Crystal  Case  Method  Remark  Result
vertical heterostructure of bottom MoSe2 (AbA), middle WSe2 (BaB) and top WSe2 (AcA) monolayers  sites labeled bottom to top, uppercase for anions and lowercase for cations, strained to the same lattice parameter  optB86b-vdW  not checked against measurements; sensitive to the choice of valence shells  Eb per interface 25.01 meV Å⁻²
monolayer HfS2 on a polar monolayer of CuGaP2Se6  √3×√3 on 1×1 cells, rotated by 30°, the polar layer strained to fit, the polar layer's dipole towards HfS2, which lies on its side with the Cu  r²SCAN+rVV10  not checked against measurements  Eb 17.91 meV Å⁻²; vertical distance between the nearest atomic planes of adjacent layers 3.180 angstrom; voltage of the top-side vacuum with respect to the bottom-side vacuum 0.258 V; polar-layer-to-HfS2 electron transfer per unit area 3.28 ×10¹² cm⁻²
stack of α-In2Se3 (fourfold side down), α-In2Se3 (fourfold side up) and α-In2Se3 (fourfold side down) (bottom to top) in AbBcA CbAaC BcCaB stacking  site letters run upward through the stack, cations lowercase and anions uppercase  optB86b-vdW  not checked against measurements; sensitive to the choice of valence shells  Eb per interface 19.45 meV Å⁻²
a bilayer of HfSSe (S-Hf-Se from the bottom) on HfS2 sliding from AbC AbC to AbC BcA stacking  sites lettered from the bottom, anions in capitals, strained to a common lattice  rev-vdW-DF2  not checked against measurements; sensitive to the choice of valence shells  Eb in AbC AbC stacking 18.97 meV Å⁻²; Eb for sliding from AbC AbC stacking 29.22 meV per unit cell; energy barrier per unit area for interlayer sliding away from AbC AbC stacking 2.539 meV Å⁻²; sliding energy barrier from AbC BcA stacking 2.88 meV per unit cell; maximum interlayer shear stress for sliding out of AbC AbC stacking 472 MPa
SnSSe/PtSe2 van der Waals bilayer sliding from AbC AbC to AbC BcA stacking, upper SnSSe layer with Se facing PtSe2, S facing vacuum and Sn in between  sites labeled bottom to top, uppercase for anions and lowercase for cations, strained to the same lattice parameter  rev-vdW-DF2  not checked against measurements; sensitive to the choice of valence shells  interlayer binding energy (in AbC BcA stacking) 20.43 meV/Å²; sliding energy barrier from AbC BcA stacking 25.76 meV per unit cell; sliding barrier per area (out of AbC BcA stacking) 2.134 meV/Å²; Eb for sliding from AbC AbC stacking 22.48 meV per unit cell; peak interlayer shear stress (out of AbC BcA stacking) 479 MPa
bilayer of GaSe-type GaInS2 (S-In-Ga-S from the bottom) on PtSe2 sliding from AbC AbbA to AbC BccB stacking  sites labeled bottom to top, uppercase for anions and lowercase for cations, strained to the same lattice parameter  DFT (LDA)  not checked against measurements; the LDA lacks long-range dispersion  interlayer binding energy (in AbC AbbA stacking) 11.12 meV/Å²
4-layer GaS stack in AbbA BccB CaaC AbbA stacking order  site letters run upward through the stack, cations lowercase and anions uppercase  rev-vdW-DF2  not checked against measurements; this method probably binds layers somewhat too strongly  Eb per interface 15.89 meV Å⁻²
antiparallel bilayer of CdI2-type ZnBr2 on GaSe sliding from AbbA BaC to AbbA CbA stacking  sites labeled bottom to top, uppercase for anions and lowercase for cations, strained to the same lattice parameter  DFT (LDA)  not checked against measurements; the LDA lacks long-range dispersion  interlayer binding energy (in AbbA BaC stacking) 8.07 meV/Å²
4-layer GaSe stack in AbbA BccB CaaC AbbA stacking order  site letters run upward through the stack, cations lowercase and anions uppercase  rev-vdW-DF2  not checked against measurements; sensitive to the choice of valence shells  Eb per interface 15.64 meV Å⁻²
HfSSe (S-Hf-Se from the bottom) on ZrS2 bilayer as its top layer slides from the AbC AcB into the AbC BaC stacking  sites labeled bottom to top, uppercase for anions and lowercase for cations, strained to the same lattice parameter  optB86b-vdW  not checked against measurements; sensitive to the choice of valence shells  layer–layer binding energy per unit area, AbC AcB stacked 20.69 meV Å⁻²; energy barrier for layer sliding, leaving AbC AcB stacking 12.46 meV per unit cell; sliding energy barrier per unit area, starting from AbC AcB stacking 1.073 meV Å⁻²; energy barrier for layer sliding, leaving AbC BaC stacking 11.20 meV per unit cell; theoretical interlayer shear strength, sliding out of AbC AcB stacking 251 MPa
heterostructure of monolayer MoS2 on polar monolayer α-In2Se3  √7×√7 on 2×2 cells, rotated by 19°, the polar layer strained to fit, the polar layer's dipole towards MoS2, which lies on its fourfold side  optB86b-vdW  not checked against measurements; sensitive to the choice of valence shells  Eb 17.58 meV Å⁻²; vertical distance between the nearest atomic planes of adjacent layers 3.300 angstrom